{"compound": "NdBO3", "space_group": "P-1", "method": "HSE", "remark": "4f levels left out", "theoretical band gap E_g [eV]": 6.80}
{"compound": "(102) Ba2Si3O8 surface", "space_group": "P21, no. 4", "method": "r²SCAN", "E_vac − E_VBM [eV]": 3.91}
{"compound": "(021) HfGaGe surface", "space_group": "Cmcm, no. 63", "method": "r²SCAN", "work function Φ [eV]": 4.15}
{"compound": "CaZnOS", "space_group": "P63mc, no. 186", "method": "r²SCAN+U, scaled to measurement", "E_em(Mn²⁺) from r²SCAN+U [eV]": 2.08}
{"compound": "Y2TaRu5B2", "space_group": "P4/mbm", "method": "r²SCAN", "atomic volume [Å^3/atom]": 14.4}
{"compound": "HgCdSbBr", "space_group": "Pmma", "method": "r²SCAN+rVV10", "incompressibility [GPa]": 20}
{"compound": "Y2MoTe3O12", "space_group": "Pnma", "method": "r²SCAN+rVV10", "net spin moment [μB/atom]": 0.00}
{"compound": "LiTaO2", "space_group": "P63/mmc", "method": "r²SCAN+U", "theoretical band gap E_g [eV]": 2.13}
{"compound": "Ba3Pt8Tl", "space_group": "R3m", "method": "r²SCAN", "incompressibility [GPa]": 122}
{"compound": "NaHf5Te10", "space_group": "P-1", "method": "r²SCAN+rVV10", "atomic volume [Å^3/atom]": 31.5}
{"compound": "Ag2NiF4", "space_group": "Pbam", "system": "(010) surface", "method": "the study of adsorption in HSE06 (starting from r²SCAN's structures)", "E_ads of CO (HSE06) [eV]": -0.27}
{"compound": "GaAl2N3", "space_group": "Cm, no. 8", "method": "r²SCAN", "ion-clamped dielectric constant (r²SCAN)": 4.56}
{"compound": "CuPO3", "space_group": "R-3, no. 148", "method": "HSE", "theoretical smallest direct gap [eV]": 3.73}
{"compound": "ScZr3N4", "space_group": "Pm-3m", "method": "r²SCAN", "incompressibility [GPa]": 254}
{"compound": "Ga4GeSb2Te", "space_group": "I-42m, no. 121", "method": "HSE", "theoretical band gap E_g [eV]": 0.91}
{"compound": "TiPt8", "space_group": "I4/mmm", "method": "r²SCAN", "relative area of the {001} form in the equilibrium morphology [%]": 2}
{"compound": "KCu2Se2", "space_group": "I4/mmm, no. 139", "method": "r²SCAN", "net spin moment [μB/atom]": 0.00}
{"compound": "MgHgSeS", "space_group": "R3m, no. 160", "method": "r²SCAN+rVV10", "mass density [g/cm3]": 5.44, "energy relative to competing phases [meV/atom]": 99, "cohesive energy per atom [eV per atom]": 2.96}
{"compound": "(100) Y2MgTe4 surface", "space_group": "Fd-3m, no. 227", "method": "r²SCAN", "E_surf [J/m²]": 0.48}
{"compound": "Pt2HgPo3", "space_group": "P-3m1, no. 164", "method": "r²SCAN", "net spin moment [μB/atom]": 0.00}
{"compound": "(10-14) NaSbTe2 surface", "space_group": "R-3m, no. 166", "method": "r²SCAN+rVV10", "E_vac − E_VBM [eV]": 4.70}
{"compound": "Ba2Zn3F10", "space_group": "C2/m, no. 12", "method": "r²SCAN", "mass density [g/cm3]": 5.37, "energy relative to competing phases [meV/atom]": -1, "cohesive energy per atom [eV per atom]": 4.41}
{"compound": "ZrTa5C6", "space_group": "C2/m, no. 12", "system": "isolated N impurity", "method": "r²SCAN", "solution energy of N on the C site [eV]": -1.44, "solution energy of N on the C site at saturation [eV]": 0.62, "ΔV per N-for-C substitution [Å³]": -0.7}
{"compound": "Hf2Bi", "space_group": "C2/m", "method": "r²SCAN+rVV10", "mass density [g/cm3]": 13.53, "energy relative to competing phases [meV/atom]": -26, "cohesive energy per atom [eV per atom]": 5.57, "D(E_F) [per eV per atom]": 0.39}
{"compound": "CdAu2GeTe2Se2", "space_group": "C2", "system": "(100) surface", "method": "r²SCAN", "remark": "on (100), next to Au", "DFT-r2SCAN reaction barrier for H2 dissociation starting from the free molecule and clean surface [eV]": 1.015, "energy of the H2 dissociation transition state with the r2SCAN functional [eV]": 1.02, "E_ads(dissociated H2, adjacent fragments, r2SCAN) [eV]": 0.79}
{"compound": "(001) BiZr4Te3 surface", "space_group": "Pmmn, no. 59", "method": "r²SCAN+D4", "E_surf [J/m²]": 0.19}
{"compound": "MgCdTe2", "space_group": "P-4m2, no. 115", "method": "r²SCAN", "m*_DOS,e [mₑ]": 0.16, "DOS effective mass m_d* for holes [mₑ]": 1.92, "closest approach in energy of the next band to the lowest conduction band in the vicinity of the CBM [eV]": 1.06, "electron effective mass in the lightest direction [mₑ]": 0.16, "largest principal value of the conduction-band effective mass tensor [mₑ]": 0.18, "energy separation between the CBM and the opposite-spin conduction band edge [eV]": 0.00}
{"compound": "CdGa4P4S", "space_group": "R3m, no. 160", "method": "r²SCAN+rVV10", "shear modulus of elasticity [GPa]": 46, "Young modulus [GPa]": 117}
{"compound": "Hf2Rh3In2", "space_group": "R-3m, no. 166", "method": "r²SCAN", "net spin moment [μB/atom]": 0.00}
{"compound": "Nd3HoO6", "space_group": "R-3, no. 148", "method": "r²SCAN", "mass density [g/cm3]": 6.95, "energy relative to competing phases [meV/atom]": -3}
{"compound": "Aurivillius-phase CaBi2Ta2O9", "space_group": "Cmc21, no. 36", "method": "G0W0 with spin-orbit coupling", "theoretical band gap E_g [eV]": 4.60}
{"compound": "Cu2CdSnTeSe3", "space_group": "Cm", "method": "HSE", "theoretical band gap E_g [eV]": 0.60}